Simulation summary

Hf2Nb2TiC5 (space group #160), Mn incorporated on the Ti sublattice, substitution level 1/4 | r²SCAN | lattice constant a: 3.190 Å | lattice constant c: 38.96 Å | average distance from the dopant site to its 6 nearest neighbors: 2.184 Å | ΔV/V (per-atom volumes): -0.508 %
KC2N2I (space group #12) | HSE | calculated maximum gap around the Fermi energy: 5.723 eV | calculated electronic gap between occupied and empty levels: 5.723 eV
Fe5Ge(11-20) (space group #164), 4.0 Å thin film | r²SCAN | γ_surf: 2.02 J m⁻²
Ti3Ni4As4 (space group I-42m), P substituting for As (site 2 of 2), 1 in 12 | TM | calculated maximum gap around the Fermi energy: 0.791 eV | calculated electronic gap between occupied and empty levels: 0.791 eV
Ta5Rh4Pt (space group P4/mmm), (101) surface, 8.4 Å film | GGA-PBEsol | γ_surf: 2.92 J m⁻²
LaIrIn4 (space group #51) | r²SCAN | lattice constant a: 8.459 Å | lattice parameter b: 4.465 Å | lattice constant c: 7.497 Å
YZn2Ga2 (space group P4/nmm), neutral Ga vacancy (4-fold site), 30-atom cell, from the pure elements | GGA-PBEsol | formation enthalpy: 1.21 eV
HfTa2MoC3 (space group R3m), Ti substituting for Ta (site 1 of 2), 1 in 8 | GGA-PBEsol | substitutional energy: -0.47 eV
Ti6SnSb2, (10-10) slab, ≈12-Å-thick layer with the outermost Ti substituted by Hf, indices in the ordered crystal's lattice basis | GGA-PBEsol (remark: doubtful: the cells may be in different spin or electronic states, so their differences needn't come from the stated change) | net magnetic moment μ: 0.17 Bohr magnetons per atom
Sn4BiP2 (space group #12) | BEEF-vdW | density of states within about 0.4 eV of the Fermi energy: 0.419 states/eV per atom
CaPtSi(010) (space group #62), 8.7 Å thin film | r²SCAN | E_vac − EF: 3.44 eV
NbAuAl (space group #107) | r²SCAN | density of states within about 0.2 eV of the Fermi energy: 0.549 states/eV per atom | Fermi-surface average of vF: 3.928 10⁵ m/s
Ti4W4C5 (space group R3m), Hf substituting for Ti (3-fold site), 1 in 8 | SCAN+rVV10 | density of states within about 0.4 eV of the Fermi energy: 0.437 states/eV per atom
CaMoSiO5 (space group #15), Al incorporated on the Si sublattice, substitution level 1/4 | Hartree-Fock | total spin moment per cell: 7 μ_B | max. atomic spin moment ms: 1.343 μ_B
CoMoAs2 (space group P63/mmc), (10-10) surface, 11.8 Å film | HSE (remark: doubtful: it includes the strain energy of another functional's geometry) | γ_surf: 1.84 J m⁻²
L12 VRh3, Fe incorporated on the vanadium sublattice, substitution level 1/8 | GGA-PBEsol | substitutional energy: 1.40 eV
YPd2Ga (space group #62) | LDA (remark: doubtful: it includes the strain energy of another functional's geometry) | enthalpy of formation: -0.91 eV atom⁻¹
Cs2AgBiCl6 double perovskite (space group Fm-3m), K substituting for Ag, 1 in 4 | HSE | calculated maximum gap around the Fermi energy: 2.910 eV | calculated electronic gap between occupied and empty levels: 2.910 eV; vs experiment: undoped Cs2AgBiCl6 (double perovskite, Fm-3m): band gap 2.77 eV
UCo3 (space group #12), Ni incorporated on the Co sublattice (site 1 of 3), substitution level 1/27 | r²SCAN | density of states within about 0.4 eV of the Fermi energy: 1.453 states/eV per atom
RuCuAl4 (space group #123), neutral Al-on-Cu antisite defect, +0.75% biaxial (001) strain, 24-atom supercell, elemental reference states | GGA-PBEsol (remark: doubtful) | formation enthalpy: 0.80 eV
ordered GaP0.8As0.2 (space group #119) | GGA-PBEsol (remark: without LO-TO splitting) | ω_max(Γ): 378 1/cm
Y3AuAl3Ge2 (space group P31m), Lu substituting for Y, 1 in 9 | PET-OMAD-S (machine-learned potential) | substitutional energy: 0.29 eV
pyrite-type SnO2 (space group Pa-3), Mg substituting for Sn, 1 in 16 | HSE | calculated maximum gap around the Fermi energy: 1.789 eV | calculated electronic gap between occupied and empty levels: 0.336 eV | total spin moment per cell: 2 μ_B | max. atomic spin moment ms: 0.248 μ_B; vs experiment: SnO2 (P42/mnm): band gap 3.6 eV (n-type)
Mg9Si5 (space group P63/m), Mn substituting for Si (site 3 of 3), 1 in 10 | r2SCAN+rVV10 (remark: doubtful: it includes the strain energy of another functional's geometry) | substitutional energy: 2.15 eV
Nb2Pt3 (space group #12), Au incorporated on the Pt sublattice (next to 8 Nb and 4 Pt), substitution level 1/21 | LDA | density of states within about 0.4 eV of the Fermi energy: 0.645 states/eV per atom
L21 TiCu2Al, As incorporated on the Al sublattice, substitution level 1/8 | SevenNet-0 (machine-learned potential) | substitutional energy: 0.63 eV
BaSrGe2 (space group Pmc21) | rev-vdW-DF2 | density of states within about 0.4 eV of the Fermi energy: 0.468 states/eV per atom
YPt4Ge, (001) slab, ≈14-Å-thick layer with the outermost Y substituted by La, indices in the ordered crystal's lattice basis | r²SCAN | density of states within about 0.2 eV of the Fermi energy: 0.372 states/eV per atom
ordered HfSb0.25As0.5P0.25 (space group #187), Bi incorporated on the Sb sublattice, substitution level 1/4 | r²SCAN | density of states within about 0.4 eV of the Fermi energy: 0.284 states/eV per atom
Co2Ni2Cu3 (space group #166) | GGA-PBEsol | calculated E_gap: 0.00 eV
Sc5S7 (space group #12), Se incorporated on the S sublattice (site 4 of 4), substitution level 1/21 | r2SCAN+D3(BJ)-ATM | density of states within about 0.4 eV of the Fermi energy: 0.238 states/eV per atom
BaPtZnIn (space group #160), Fe incorporated on the Pt sublattice, substitution level 1/8 | r2SCAN+rVV10 | density of states within about 0.4 eV of the Fermi energy: 0.535 states/eV per atom | spin polarization P close to the Fermi level: -7.45 % | total spin moment per cell: 2.631 μ_B | max. atomic spin moment ms: 2.895 μ_B